crystal	space group	case	method	remark	PAW-sphere p spin population of the atom [electrons]
ordered Hf$_{0.5}$Zr$_{0.5}$O$_{2}$	Pc	point defect S$_{O}$, polar orthorhombic phase, Hf and Zr in alternate (001) planes, charge +1, spin 1/2, on the O site with 2 Hf and 1 Zr at a mean 2.11 Å, about C1 symmetry, nucleus: O with 2 Hf at 2.15 to 2.25 Å and 2 Zr at 2.18 to 2.23 Å, 2.88 Å from the atom with the most spin	HSE06 hybrid DFT	this charge is never the stable one	0.016
wurtzite GaN	P6$_{3}$mc	Zn$_{Ga}$-Mg$_{Ga}$ complex, charge -1, spin 1/2, about C1 symmetry, nucleus: N with 2 Ga at 1.92 to 1.93 Å, 1 Zn at 2.06 Å and 1 Mg at 2.10 Å, with the most spin	HSE06 hybrid DFT	-	0.415
beta-Ga$_{2}$O$_{3}$	-	Ge$_{Ga}$-Fe$_{Ga}$ complex, charge +1, spin 5/2, on the Ga site with 4 O at a mean 1.84 Å and the Ga site with 6 O at a mean 2.00 Å, about C1 symmetry, nucleus: O with 2 Ga at 1.84 Å and 1 Fe at 1.96 Å, 1.96 Å from the atom with the most spin	HSE06 hybrid DFT	-	0.083
tetragonal ZrSiO$_{4}$	I4$_{1}$/amd	point defect La$_{Zr}$, charge +1, spin 1, about C1 symmetry, nucleus: O with 1 Si at 1.65 Å and 1 Zr at 2.11 Å, with the most spin	HSE06 hybrid DFT	the defect's images may have set the spin's place	0.473